We ran rev-vdW-DF2 on trigonal HfSSe [P3m1, #156] ((0001) biaxial strain, ε = -1.5%) and found that its E_strained − E_unstrained is 5.227 meV per atom and its average in-plane stress (tensile positive) is -2.432 GPa.

When a two-dimensional crystal of SnI2 (tin(II) iodide) (keeping the PbI2 lattice) is calculated with DFT-PBE, the electron affinity (EA) is 4.13 eV.

When tetragonal Ga5PSb4 [P4/mmm, #123] (at 3 GPa) is calculated with DFT (LDA) (remark: doubtful), the DOS within ~0.2 eV of EF is 0.434 states/eV per atom.

When a two-dimensional crystal of Al4Te2SeS is calculated with DFT-r2SCAN (remark: doubtful), the electron affinity (EA) is 3.68 eV.

When trigonal Ta2Mn2Mg2O9 [P-3c1, #165] is calculated with DFT-r2SCAN, the theoretical lowest unoccupied minus highest occupied band energy on the Brillouin-zone sampling grid (can exceed the band gap, 0 if smaller than 0.1 eV) is 2.88 eV.

We ran DFT-PBEsol on monoclinic Y3Sc4N7 [Cm, #8] and found that its density is 5.140 g/cc, its average nearest-neighbor distance is 2.260 Å, its a is 10.38 Å, its cell length b is 4.666 Å, its c is 7.341 Å and its ∠(a, c) of the conventional cell is 98.16 °.

When FeCoPdNi [P4mm] is calculated with DFT-PBEsol, the DOS within ~0.2 eV of EF is 0.974 states/eV per atom, the degree of spin polarisation around EF is -69.28 % and the largest local magnetic moment (spin contribution) is 2.794 Bohr magnetons.

When rock-salt cesium iodide ((111) biaxial strain, ε = +1%) is calculated with PBE+D3(BJ), the theoretical lowest direct band-gap energy E_dir is 4.008 eV. In the lab, unstrained CsI (Pm-3m) shows a band gap of 6.4 eV (host lattice of activated phosphor).

We ran DFT-PBE on trigonal AlIn2P2As [P3m1, #156] and found that its atomic volume is 25.4 Å3/atom.

When tetragonal Al2Ga [I4/mmm, #139] is calculated with DFT-PBEsol, the theoretical band-gap energy is 0.00 eV.

When AlB3P4 [Imm2] is calculated with PBE+D3(BJ) (remark: doubtful), the DOS within ~0.2 eV of EF is 0.052 states/eV per atom.

When a two-dimensional crystal of MoS2 (molybdenum disulphide) (keeping the MoSe2 lattice) is calculated with DFT-PBEsol, the theoretical lowest direct band-gap energy E_dir is 1.389 eV.

When tetragonal Ag3Fe3Sb2 [P4mm, #99] is calculated with DFT-PBE (remark: doubtful: it includes the strain energy of another functional's geometry), the formation energy per atom is 0.16 eV per atom.

When a two-dimensional crystal of CrOCl (chromium(III) oxychloride) is calculated with RPBE+U, the largest local magnetic moment (spin contribution) is 3.019 Bohr magnetons.

When Al2PAs [R3m] is calculated with PBE0@PBE, the theoretical band-gap energy is 2.66 eV.

We ran DFT (LDA) on Ga3AlN3As [P3m1] and found that its formation energy per atom is -0.63 eV per atom.

We ran DFT-PBE on a sheet of MoReSe4 and found that its work function Φ is 4.27 eV.

When LiCNi3 [Pm-3m] is calculated with DFT-PBE, the B0 is 162 GPa.

When orthorhombic TlCoDy [Pnma, #62] is calculated with DFT-PBE, the formation energy per atom is -0.07 eV per atom.

We ran DFT-PBEsol on hexagonal Ba3P [P6_3/mcm, #193] (at 2 GPa) and found that its lowest optical phonon frequency at Γ (imaginary shown as negative) is 18.03 cm-1.

When a sheet of Cu2MoS4 is calculated with HSEsol, the theoretical lowest direct band-gap energy E_dir is 2.628 eV.

We ran GW (G0W0 from PBE) on trigonal GaLuO3 [P3m1, #156] ((0001) biaxial strain, ε = -1.2%) (remark: doubtful: the step to a band edge, which was taken from another method's bands, may not hold here) and found that its theoretical band-gap energy is 0.17 eV.

We ran PW91 on cubic Co7Zr4Ge6 [Im-3m, #229] ((111) biaxial strain, ε = +3.6%) and found that its DOS within ~0.4 eV of EF is 0.628 states/eV per atom.

We ran DFT-r2SCAN on CdBeSeTe [P3m1] and found that its theoretical lowest direct band-gap energy E_dir is 0.911 eV.